Simulation summary

| compound | space group | system | method | remark | theoretical band gap [eV] |
|---|---|---|---|---|---|
| TiCrC2 | R-3m | +1% biaxial strain in the (0001) plane | DFT (LDA) | - | 0.00 |
| GeBi$_3$SbSe$_7$ | #156 | - | PBE0@PBE | doubtful: the step to a band edge, which was taken from another method's bands, may not hold here | 0.90 |